Simulation summary

compound, case, theory, remark, electromechanical coupling kt² [%]
wurtzite GaN with 33.3% Sc on the cation sublattice, "(0001) film, ε_xx = ε_yy = +3%, single SQS cell (Ga₃₂Sc₁₆N₄₈)", DFT-r2SCAN, not checked against measurements, 22.9
wurtzite Al₀.₇₅Sc₀.₂₅N with 8.33% Y on the cation sublattice, "(0001) film, ε_xx = ε_yy = -1%, single SQS cell (Al₃₂Sc₁₂Y₄N₄₈)", r2SCAN+rVV10, this method missed its lab check, 14.1
wurtzite ZnO with Be on 41.7% of the cation sites, "stress-free, one quasi-random Zn28Be20O48 cell", DFT-HSE06, not checked against measurements, 1.4
w-ZnO with 8.33% Ga and 4.17% compensating vacancies on the cation sublattice, "zero stress, one Zn₄₂Ga₄O₄₈ special quasirandom structure (SQS)", r2SCAN+rVV10, not checked against measurements, 9.4
wurtzite Ga₀.₇₅Sc₀.₂₅N with 16.7% In on the cation sublattice, "zero stress, one Ga₂₈Sc₁₂In₈N₄₈ special quasirandom structure (SQS)", DFT-PBEsol, not checked against measurements, 6.8
wurtzite-type AlN with lithium substituted on 4.17% and hafnium on 8.33% of the cation sites, "zero stress, one Al₄₂Hf₄Li₂N₄₈ special quasirandom structure (SQS)", DFT (LDA), the same calculation in r2SCAN+rVV10 missed its lab check, 12.1
wurtzite AlN with 37.5% Sc on the cation sublattice, "zero stress, one Al₃₀Sc₁₈N₄₈ special quasirandom structure (SQS)", DFT-HSE06, the same calculation in r2SCAN+rVV10 missed its lab check, 23.4
w-ZnO with 4.17% Sc and 2.08% compensating vacancies on the cation sublattice, "zero stress, one Zn₄₅Sc₂O₄₈ special quasirandom structure (SQS)", DFT (LDA), not checked against measurements; functionals disagree widely, 32.5
wurtzite-type AlN with magnesium substituted on 16.7% and titanium on 16.7% of the cation sites, "(0001) film, ε_xx = ε_yy = +3%, single SQS cell (Al₃₂Mg₈Ti₈N₄₈)", DFT (LDA), the same calculation in r2SCAN+rVV10 missed its lab check; functionals disagree widely, 45.6
wurtzite-type AlN with zinc substituted on 8.33% and tin on 8.33% of the cation sites, "zero stress, one Al₄₀Zn₄Sn₄N₄₈ special quasirandom structure (SQS)", DFT-PBEsol, the same calculation in r2SCAN+rVV10 missed its lab check, 7.6
wurtzite-type GaN with calcium substituted on 8.33% and hafnium on 8.33% of the cation sites, "(0001) film, ε_xx = ε_yy = +2%, single SQS cell (Ga₄₀Ca₄Hf₄N₄₈)", DFT-r2SCAN, not checked against measurements, 6.4
wurtzite-type AlN with magnesium substituted on 8.33% and silicon on 8.33% of the cation sites, "(0001) film, ε_xx = ε_yy = +3%, single SQS cell (Al₄₀Mg₄Si₄N₄₈)", DFT-r2SCAN, the same calculation in r2SCAN+rVV10 missed its lab check, 15.1
wurtzite-type AlN with zinc substituted on 16.7% and germanium on 16.7% of the cation sites, "zero stress, one Al₃₂Zn₈Ge₈N₄₈ special quasirandom structure (SQS)", DFT (LDA), the same calculation in r2SCAN+rVV10 missed its lab check, 4.2
wurtzite-type AlN with zinc substituted on 8.33% and silicon on 8.33% of the cation sites, "(0001) film, ε_xx = ε_yy = +2%, single SQS cell (Al₄₀Zn₄Si₄N₄₈)", DFT-PBEsol, the same calculation in r2SCAN+rVV10 missed its lab check, 11.4
wurtzite Al₀.₆₇Sc₀.₃₃N with Ca on 6.25% of the cation sites and compensating vacancies on 2.08% of the N sites, "zero stress, one Al₂₉Sc₁₆Ca₃N₄₇ special quasirandom structure (SQS)", DFT (LDA), the same calculation in r2SCAN+rVV10 missed its lab check, 23.3
wurtzite Al₀.₆₇Sc₀.₃₃N with 8.33% Y on the cation sublattice, "(0001) film, ε_xx = ε_yy = +3%, single SQS cell (Al₂₈Sc₁₆Y₄N₄₈)", r2SCAN+rVV10, this method missed its lab check; functionals disagree widely, 40.5